At the r²SCAN+rVV10 level, orthorhombic KAgS [Pnma] shows a D_calc of 3.25 g/cc, an E_compound − E_competing phases of 18 meV/atom and an E_coh per atom of 3.16 eV atom⁻¹.